## Si(111):H with one H per top Si, etch step (*Si)GeBr3 + HF(g) → *SiH + GeBr3F(g) (HF breaking the last Ge-Si back bond), 1.15 nm² cell
HSE06-D3(BJ)//r2SCAN+rVV10 with a CCSD(T) cluster correction results
remark: not checked against measurements
adsorption energy before reaction (negative if bound): -0.20 eV
reaction energy (from the separated reactants to the separated products): 0.54 eV
reaction energy (from the separated reactants to the adsorbed products, before desorption): 0.16 eV
desorption energy of the gaseous product: 0.38 eV